When Ge:Ga (N_Ga = 10^19.8 cm⁻³, T_growth = 600 °C) is calculated with HSE (25% exact exchange in Si, 33% in Ge) defect energies with mass action (remark: in holes, at the solubility limit), the log10 doping limit (cm⁻³) is 20.46.

When ZnTe with P impurities at 10^16.75 cm⁻³, grown at 700 °C under conditions corresponding to 0.4 on a scale from anion-poor (0) to anion-rich (1) is calculated with HSE (33% exact exchange) defect energies in mass action (remark: in holes, at the solubility limit), the log10 doping limit (cm⁻³) is 18.64.

When WS2 with Nb impurities at 10^20 cm⁻³, grown at 1100 °C under conditions corresponding to 0.9 on a scale from anion-poor (0) to anion-rich (1) is calculated with VASP (PBEsol with hybrid band edges) (remark: in holes, at the solubility limit), the log10 doping limit (cm⁻³) is 20.57.

When 4H-SiC, doped with 10^19.35 cm⁻³ Al, grown at 1250 °C with anion share 1 is calculated with HSE06 defect energies in mass action (remark: in holes, at the solubility limit), the log10 doping limit (cm⁻³) is 17.56.